Calculated properties

CoNi3Ag2Al6 (I4mm) by DFT (r2SCAN) => volume per atom 13.1 Å³/atom
ZrTiAg, (100) film, about 9 Å thick, with Li for the outermost Ag by DFT-PBEsol => magnetization M 0.16 μB per atom
In2Ga2P3As (Cm) by DD-r2SCANH => theoretical widest gap in the density of states around EF 1.385 eV, theoretical energy of the lowest unoccupied state relative to the highest occupied state 1.385 eV
HfRuSi(010) surface (Pnma), 6.1 Å thick layer by HSEsol => theoretical band gap Eg 0.00 eV
InAlNSb (P3m1), neutral Al-on-In antisite, 36-atom cell by DFT (r2SCAN) => avg. 1NN radial relaxation around the defect (+ outward, − inward) -0.316 Å, max. displacement of host atoms 0.321 Å
LaCu2F6 (C2/m), (110) surface, 11.1 Å film by WC => DOS near EF (about ±0.2 eV) 0.442 states/eV per atom, spin polarization near the Fermi level -99.99 %, largest atomic spin magnetic moment 0.414 μB
Ta5Te2 (I4/mmm), free-standing 2D crystal, 1-layer slab by rVV10 => WF 4.01 eV
MnCu4In(10-10) surface (P63mc), 12.7 Å thick layer by hybrid DFT (HSE06) (remark: doubtful: the result may have an error that comes from the set-up or the analysis) => largest atomic spin magnetic moment 4.475 μB
Pd7SnGe2(100) surface (I4/mmm), 6.0 Å thick layer by hybrid DFT (HSE06) => WF 4.56 eV
MgAuSb (F-43m), (110) surface, 6.8 Å film by v2-sregTM => WF 4.36 eV
CsLiCdSe2 (I-4m2) by HSE12s => theoretical band gap Eg 2.79 eV
Ca3Cu7Zn2 (R-3m) by hybrid DFT (HSE06) => ΔHf -0.13 eV per atom
WCrO4 (Cmmm) by PBEsol+DMFT (remark: not the ground state) => largest long-lived d-shell local moment in the paramagnetic state 2.950 μB, largest equal-time local magnetic moment of any d shell 3.108 μB
Cs3Cl2Br(11-20) surface (P-3m1), 12.4 Å thick layer by hybrid DFT (HSE06) => surface energy per unit area 0.18 J m-2
Re4Al11 (P-1), neutral C interstitial, 30-atom cell, Re-rich by hybrid DFT (HSE06) (remark: doubtful: it includes the strain energy of another functional's geometry) => E_f 1.79 eV
Ba5Bi2O2 (C2/m) by DFT-PBEsol => electron band mass 0.67 m₀